Computed values

When VCo2Pt2 in R-3m is calculated with DFT-r2SCAN (remark: the magnetic order is undecided), the largest atomic magnetic moment is 2.06 μ_B, the magnetization is 0.64 T and the magnitude of the spin polarisation of the Fermi-level density of states is 15 %.

When LiMnCo$_{2}$ in Fm-3m is calculated with DFT-r2SCAN, the largest atomic magnetic moment is 2.93 μ_B, the magnetization is 0.00 T, the magnitude of the spin polarisation of the Fermi-level density of states is 0.0 % and the energetic preference for ferromagnetism over the lowest-lying alternative ordering is -18 meV per magnetic atom.

When CoRuBe$_{2}$ in Fm-3m is calculated with DFT-r2SCAN, the largest atomic magnetic moment is 1.51 μ_B, the magnetization is 0.00 T, the magnitude of the spin polarisation of the Fermi-level density of states is 0.0 % and the energetic preference for ferromagnetism over the lowest-lying alternative ordering is -14 meV per magnetic atom.

When Y2Tc3NiP4 in P-4m2 is calculated with r²SCAN+rVV10 (remark: the magnetic order is undecided), the largest atomic magnetic moment is 0.32 μ_B, the magnetization is 0.00 T, the magnitude of the spin polarisation of the Fermi-level density of states is 0.0 % and the energetic preference for ferromagnetism over the lowest-lying alternative ordering is -1 meV per magnetic atom.

When CsCoF$_{4}$ in P4/mbm is calculated with r²SCAN+U, the largest atomic magnetic moment is 3.08 μ_B, the magnetization is 0.00 T and the energetic preference for ferromagnetism over the lowest-lying alternative ordering is -97 meV per magnetic atom.

We ran DFT-r2SCAN on CoPtO$_{4}$ in P2$_{1}$/c and found that its largest atomic magnetic moment is 0.25 μ_B, its magnetization is 0.21 T, its magnitude of the spin polarisation of the Fermi-level density of states is 78 % and its energetic preference for ferromagnetism over the lowest-lying alternative ordering is 17 meV per magnetic atom.

We ran r²SCAN+rVV10 on ordered Cs$_{0.25}$Li$_{0.75}$MnSb in I4mm and found that its largest atomic magnetic moment is 4.19 μ_B, its magnetization is 0.00 T and its energetic preference for ferromagnetism over the lowest-lying alternative ordering is -288.5 meV per magnetic atom.

We ran DFT-PBEsol on ZnVO3 in Cmcm and found that its largest atomic magnetic moment is 0.64 μ_B, its magnetization is 0.00 T and its energetic preference for ferromagnetism over the lowest-lying alternative ordering is -3 meV per magnetic atom.

When Ba$_{2}$AgFeO$_{6}$ in Fm-3m is calculated with r²SCAN+U, the largest atomic magnetic moment is 3.39 μ_B, the magnetization is 0.00 T, the magnitude of the spin polarisation of the Fermi-level density of states is 0.0 % and the energetic preference for ferromagnetism over the lowest-lying alternative ordering is -156.8 meV per magnetic atom.

We ran DFT-r2SCAN on CoNiH2 in R-3m and found that its largest atomic magnetic moment is 1.56 μ_B, its magnetization is 0.62 T, its magnitude of the spin polarisation of the Fermi-level density of states is 37 % and its energetic preference for ferromagnetism over the lowest-lying alternative ordering is 14 meV per magnetic atom.

When YMgCoH$_{6}$ in F-43m is calculated with DFT-r2SCAN, the largest atomic magnetic moment is 1.22 μ_B, the magnetization is 0.00 T and the energetic preference for ferromagnetism over the lowest-lying alternative ordering is -148 meV per magnetic atom.

When CsMnSbO$_{4}$ in P4/nmm is calculated with r²SCAN+U, the largest atomic magnetic moment is 4.17 μ_B, the magnetization is 0.00 T and the energetic preference for ferromagnetism over the lowest-lying alternative ordering is -84 meV per magnetic atom.

We ran r²SCAN+U on tungsten(III) iodide in P6$_{3}$/mcm and found that its largest atomic magnetic moment is 2.24 μ_B, its magnetization is 0.00 T and its energetic preference for ferromagnetism over the lowest-lying alternative ordering is -129.1 meV per magnetic atom.

We ran DFT-r2SCAN on BaMn$_{4}$SiP$_{2}$ in P4/mmm and found that its largest atomic magnetic moment is 3.73 μ_B, its magnetization is 0.00 T and its energetic preference for ferromagnetism over the lowest-lying alternative ordering is -282 meV per magnetic atom.

When FeCoPt$_{2}$ in Imm2 is calculated with r²SCAN+rVV10, the largest atomic magnetic moment is 3.33 μ_B, the magnetization is 1.26 T, the magnitude of the spin polarisation of the Fermi-level density of states is 49 % and the energetic preference for ferromagnetism over the lowest-lying alternative ordering is 83 meV per magnetic atom.

We ran DFT-r2SCAN on Ti4MnSi3 in I4/mcm and found that its largest atomic magnetic moment is 2.63 μ_B, its magnetization is 0.00 T, its magnitude of the spin polarisation of the Fermi-level density of states is 0.0 % and its energetic preference for ferromagnetism over the lowest-lying alternative ordering is -18 meV per magnetic atom.

When Rb$_{2}$AgCuF$_{6}$ in P4/mbm is calculated with r²SCAN+rVV10, the largest atomic magnetic moment is 0.71 μ_B, the magnetization is 0.00 T, the magnitude of the spin polarisation of the Fermi-level density of states is 0.0 % and the energetic preference for ferromagnetism over the lowest-lying alternative ordering is -18 meV per magnetic atom.

We ran r²SCAN+U on gadolinium ferroborate in R32 and found that its largest atomic magnetic moment is 6.88 μ_B, its magnetization is 0.00 T and its energetic preference for ferromagnetism over the lowest-lying alternative ordering is -15 meV per magnetic atom.

We ran DFT-r2SCAN on Li5V3Te7O30 in P1 (remark: the magnetic order is undecided) and found that its largest atomic magnetic moment is 0.74 μ_B, its magnetization is 0.00 T and its energetic preference for ferromagnetism over the lowest-lying alternative ordering is -1 meV per magnetic atom.

When Cu$_{2}$Pt$_{3}$O$_{8}$ in C2/m is calculated with DFT-r2SCAN, the largest atomic magnetic moment is 0.54 μ_B, the magnetization is 0.16 T, the magnitude of the spin polarisation of the Fermi-level density of states is 100 % and the energetic preference for ferromagnetism over the lowest-lying alternative ordering is 5 meV per magnetic atom.

When Cs$_{2}$CrF$_{5}$ in P4/mmm is calculated with r²SCAN+U, the largest atomic magnetic moment is 2.39 μ_B, the magnetization is 0.00 T and the energetic preference for ferromagnetism over the lowest-lying alternative ordering is -10 meV per magnetic atom.

When ReMnRu in Amm2 is calculated with DFT-r2SCAN, the largest atomic magnetic moment is 3.27 μ_B, the magnetization is 0.00 T, the magnitude of the spin polarisation of the Fermi-level density of states is 0.0 % and the energetic preference for ferromagnetism over the lowest-lying alternative ordering is -283.7 meV per magnetic atom.

We ran DFT-r2SCAN on Fe$_{2}$CoB in I-4 and found that its largest atomic magnetic moment is 2.58 μ_B, its magnetization is 1.92 T, its magnitude of the spin polarisation of the Fermi-level density of states is 43 % and its energetic preference for ferromagnetism over the lowest-lying alternative ordering is 111 meV per magnetic atom.

We ran DFT-r2SCAN on Na$_{2}$Ni$_{2}$SnO$_{6}$ in C2 and found that its largest atomic magnetic moment is 1.61 μ_B, its magnetization is 0.00 T and its energetic preference for ferromagnetism over the lowest-lying alternative ordering is -2 meV per magnetic atom.

When Sc3V2F15 in Amm2 is calculated with r²SCAN+U, the largest atomic magnetic moment is 1.54 μ_B, the magnetization is 0.00 T and the energetic preference for ferromagnetism over the lowest-lying alternative ordering is -8 meV per magnetic atom.

When NbNi$_{8}$Te$_{2}$ in P-3 is calculated with r²SCAN+rVV10 (remark: the magnetic order is undecided), the largest atomic magnetic moment is 0.37 μ_B, the magnetization is 0.00 T, the magnitude of the spin polarisation of the Fermi-level density of states is 0.0 % and the energetic preference for ferromagnetism over the lowest-lying alternative ordering is -2 meV per magnetic atom.

We ran DFT-HSE06 on LiCrGeO4 in P-4m2 and found that its largest atomic magnetic moment is 2.40 μ_B, its magnetization is 0.00 T and its energetic preference for ferromagnetism over the lowest-lying alternative ordering is -38 meV per magnetic atom.

We ran r²SCAN+U on perovskite samarium manganite (remark: 4f moments left out) and found that its largest atomic magnetic moment is 3.35 μ_B, its magnetization is 0.79 T and its energetic preference for ferromagnetism over the lowest-lying alternative ordering is 5 meV per magnetic atom.

We ran DFT-r2SCAN on ScFe$_{2}$B$_{2}$ in I4/mmm (remark: the magnetic order is undecided) and found that its largest atomic magnetic moment is 1.91 μ_B, its magnetization is 0.77 T, its magnitude of the spin polarisation of the Fermi-level density of states is 32 % and its energetic preference for ferromagnetism over the lowest-lying alternative ordering is 3 meV per magnetic atom.

We ran DFT-r2SCAN on CsMnFeF6 in Imma and found that its largest atomic magnetic moment is 4.05 μ_B, its magnetization is 0.00 T, its magnitude of the spin polarisation of the Fermi-level density of states is 100 % and its energetic preference for ferromagnetism over the lowest-lying alternative ordering is -105 meV per magnetic atom.

When K$_{2}$CoCl$_{6}$ in I4/mmm is calculated with r²SCAN+U+rVV10, the largest atomic magnetic moment is 1.36 μ_B, the magnetization is 0.00 T and the energetic preference for ferromagnetism over the lowest-lying alternative ordering is -2 meV per magnetic atom.

When FeTa$_{2}$MoO$_{8}$ in Imm2 is calculated with r²SCAN+U, the largest atomic magnetic moment is 3.40 μ_B, the magnetization is 0.00 T and the energetic preference for ferromagnetism over the lowest-lying alternative ordering is -19 meV per magnetic atom.